First-principles data

Calculations on Sr₂PbO₄ (strontium orthoplumbate) in No. 55 with Boltzmann equation in r2SCAN yield a proportion of the phonon thermal conductivity due to interband tunnelling at 300 K in r2SCAN of 3.75 %, a max-to-min anisotropy ratio of the phonon thermal conductivity at 300 K from r²SCAN BTE calculations of 1.50, a 300 K lattice thermal conductivity (LTC) in the lowest-κ direction from r2SCAN Boltzmann transport calculations of 5.92 W m-1 K-1, a mode-averaged phonon linewidth normalized by frequency at 300 K with the r2SCAN meta-GGA of 2.6 % and an average lattice thermal conductivity at 300 K from the Boltzmann transport equation with r2SCAN of 6.93 W m-1 K-1.

Calculations on ScMgCsS₃ in No. 63 with Boltzmann equation in r2SCAN yield a proportion of the phonon thermal conductivity due to interband tunnelling at 300 K in r2SCAN of 6.68 %, a max-to-min anisotropy ratio of the phonon thermal conductivity at 300 K from r²SCAN BTE calculations of 3.52, a 300 K lattice thermal conductivity (LTC) in the lowest-κ direction from r2SCAN Boltzmann transport calculations of 0.92 W m-1 K-1, a mode-averaged phonon linewidth normalized by frequency at 300 K with the r2SCAN meta-GGA of 2.6 % and an average lattice thermal conductivity at 300 K from the Boltzmann transport equation with r2SCAN of 2.24 W m-1 K-1.

With Boltzmann equation in r2SCAN, we obtain for BeHgTe₂ in No. 122 a proportion of the phonon thermal conductivity due to interband tunnelling at 300 K in r2SCAN of 5.32 %, a max-to-min anisotropy ratio of the phonon thermal conductivity at 300 K from r²SCAN BTE calculations of 1.17, a 300 K lattice thermal conductivity (LTC) in the lowest-κ direction from r2SCAN Boltzmann transport calculations of 1.47 W m-1 K-1, a mode-averaged phonon linewidth normalized by frequency at 300 K with the r2SCAN meta-GGA of 2.5 % and an average lattice thermal conductivity at 300 K from the Boltzmann transport equation with r2SCAN of 1.63 W m-1 K-1.

Calculations on alpha′-digallium trisulfide in No. 9 with Boltzmann equation in r2SCAN yield a proportion of the phonon thermal conductivity due to interband tunnelling at 300 K in r2SCAN of 1.19 %, a max-to-min anisotropy ratio of the phonon thermal conductivity at 300 K from r²SCAN BTE calculations of 1.70, a 300 K lattice thermal conductivity (LTC) in the lowest-κ direction from r2SCAN Boltzmann transport calculations of 6.29 W m-1 K-1, a mode-averaged phonon linewidth normalized by frequency at 300 K with the r2SCAN meta-GGA of 1.0 % and an average lattice thermal conductivity at 300 K from the Boltzmann transport equation with r2SCAN of 7.90 W m-1 K-1.

With Boltzmann equation in r2SCAN, we obtain for Be₂MgTe₃ in No. 9 a proportion of the phonon thermal conductivity due to interband tunnelling at 300 K in r2SCAN of 0.77 %, a max-to-min anisotropy ratio of the phonon thermal conductivity at 300 K from r²SCAN BTE calculations of 1.08, a 300 K lattice thermal conductivity (LTC) in the lowest-κ direction from r2SCAN Boltzmann transport calculations of 14.66 W m-1 K-1, a mode-averaged phonon linewidth normalized by frequency at 300 K with the r2SCAN meta-GGA of 0.6 % and an average lattice thermal conductivity at 300 K from the Boltzmann transport equation with r2SCAN of 15.29 W m-1 K-1.

Calculations on Sr₂GeO₄ (strontium orthogermanate) in No. 139 with Boltzmann equation in r2SCAN yield a proportion of the phonon thermal conductivity due to interband tunnelling at 300 K in r2SCAN of 3.25 %, a max-to-min anisotropy ratio of the phonon thermal conductivity at 300 K from r²SCAN BTE calculations of 1.22, a 300 K lattice thermal conductivity (LTC) in the lowest-κ direction from r2SCAN Boltzmann transport calculations of 8.40 W m-1 K-1, a mode-averaged phonon linewidth normalized by frequency at 300 K with the r2SCAN meta-GGA of 2.2 % and an average lattice thermal conductivity at 300 K from the Boltzmann transport equation with r2SCAN of 9.66 W m-1 K-1.

Calculations on Zn₂Ge₂As₃P in No. 5 with Boltzmann equation in r2SCAN yield a proportion of the phonon thermal conductivity due to interband tunnelling at 300 K in r2SCAN of 0.47 %, a max-to-min anisotropy ratio of the phonon thermal conductivity at 300 K from r²SCAN BTE calculations of 1.07, a 300 K lattice thermal conductivity (LTC) in the lowest-κ direction from r2SCAN Boltzmann transport calculations of 18.47 W m-1 K-1, a mode-averaged phonon linewidth normalized by frequency at 300 K with the r2SCAN meta-GGA of 0.8 % and an average lattice thermal conductivity at 300 K from the Boltzmann transport equation with r2SCAN of 19.16 W m-1 K-1.

With Boltzmann equation in r2SCAN, we obtain for Cu2CdSiTe2S2 in C2 a proportion of the phonon thermal conductivity due to interband tunnelling at 300 K in r2SCAN of 1.93 %, a max-to-min anisotropy ratio of the phonon thermal conductivity at 300 K from r²SCAN BTE calculations of 1.13, a 300 K lattice thermal conductivity (LTC) in the lowest-κ direction from r2SCAN Boltzmann transport calculations of 3.47 W m-1 K-1, a mode-averaged phonon linewidth normalized by frequency at 300 K with the r2SCAN meta-GGA of 2.8 % and an average lattice thermal conductivity at 300 K from the Boltzmann transport equation with r2SCAN of 3.75 W m-1 K-1.